MgCu₂Zn (space group P4/mmm)
functional: DFT (PBEsol)
density of states N(E) averaged over approximately EF ± 0.2 eV: 0.262 states/eV per atom
free-carrier plasma energy averaged over all directions: 8.863 eV
ħω_p,ab: 8.824 eV
c-axis Drude plasma frequency: 8.938 eV
product of resistivity and electron mean free path, averaged over directions: 7.760 10⁻¹⁶ Ω m²
ρλ perpendicular to the c-axis: 7.731 10⁻¹⁶ Ω m²

GaAl₃BSb₅ (space group R3m)
functional: r2SCAN meta-GGA
density of states N(E) averaged over approximately EF ± 0.2 eV: 0.029 states/eV per atom

TiAl3-type VPt₃, +3% biaxial strain in the (100) plane
functional: BEEF-vdW
density of states N(E) averaged over approximately EF ± 0.2 eV: 0.905 states/eV per atom
Fermi-surface average of vF: 3.261 10⁵ m/s
spin polarization around the Fermi energy: 36.18 %
maximum local spin moment: 0.863 Bohr magnetons
E_strain: 20.28 meV/atom
average in-plane normal stress (+ tensile, − compressive): 6.813 GPa
lab value: unstrained VPt3 (phase not stated): ordered moment = 1 μB (for V, 1.7 K, atomically ordered)

Ti2SiGe3 (space group Amm2), on the lattice of Mo2SiGe3
functional: SCAN
density of states N(E) averaged over approximately EF ± 0.2 eV: 0.757 states/eV per atom

CoSnO₂ (space group P6₃/mmc)
functional: BLYP
density of states N(E) averaged over approximately EF ± 0.2 eV: 0.198 states/eV per atom

MoPt2-type VPt₂
functional: mBEEF
density of states N(E) averaged over approximately EF ± 0.2 eV: 0.629 states/eV per atom
Fermi-surface average of vF: 5.025 10⁵ m/s

Ti₂Al (space group Cmcm), on the lattice of V2Al
functional: r2SCAN meta-GGA
density of states N(E) averaged over approximately EF ± 0.2 eV: 0.857 states/eV per atom
spin polarization around the Fermi energy: -24.13 %
maximum local spin moment: 0.903 Bohr magnetons
free-carrier plasma energy averaged over all directions: 3.206 eV
product of resistivity and electron mean free path, averaged over directions: 14.10 10⁻¹⁶ Ω m²

PdIn₂ (space group I4/mcm), +1.6% biaxial strain in the (100) plane
functional: optB88-vdW
density of states N(E) averaged over approximately EF ± 0.2 eV: 0.387 states/eV per atom

Na₂Cu₂ZrTe₄ (space group C2/m)
functional: HSE06 hybrid DFT
density of states N(E) averaged over approximately EF ± 0.2 eV: 0.046 states/eV per atom

alpha-titanium (space group P6₃/mmc)
functional: optB88-vdW
density of states N(E) averaged over approximately EF ± 0.2 eV: 1.178 states/eV per atom
Fermi-surface average of vF: 2.620 10⁵ m/s

Cu₂Ag₅ (space group C2/m)
functional: r2SCAN+rVV10
density of states N(E) averaged over approximately EF ± 0.2 eV: 0.266 states/eV per atom

AgCuO₂ (space group Pmmm)
functional: r2SCAN meta-GGA
density of states N(E) averaged over approximately EF ± 0.2 eV: 0.469 states/eV per atom
Fermi-surface average of vF: 2.924 10⁵ m/s
free-carrier plasma energy averaged over all directions: 3.060 eV
product of resistivity and electron mean free path, averaged over directions: 16.62 10⁻¹⁶ Ω m²

Ru₂AgCu₃ (space group Amm2), at 1.5 GPa
functional: BEEF-vdW
density of states N(E) averaged over approximately EF ± 0.2 eV: 1.248 states/eV per atom

Heusler Co2MnGa (space group Fm-3m), +2% biaxial strain in the (111) plane, other dimensions held
functional: TPSS
density of states N(E) averaged over approximately EF ± 0.2 eV: 0.628 states/eV per atom
Fermi-surface average of vF: 1.945 10⁵ m/s
spin polarization around the Fermi energy: 59.04 %
maximum local spin moment: 2.756 Bohr magnetons
lab value: unstrained Co2MnGa (L21, Fm-3m): ordered moment = 3 μB (for Mn)

CuTiP₂ (space group P4/nmm), on the lattice of CuZrP2
functional: MS-B86bl
remark: doubtful: the average over energy may be far from the value at the Fermi level itself, and can even change the other way
density of states N(E) averaged over approximately EF ± 0.2 eV: 0.389 states/eV per atom

Co₂HfSi₂ (space group I4/mmm), -0.75% biaxial strain in the (100) plane
functional: TM
density of states N(E) averaged over approximately EF ± 0.2 eV: 0.454 states/eV per atom
E_strain: 1.826 meV/atom
average in-plane normal stress (+ tensile, − compressive): -2.897 GPa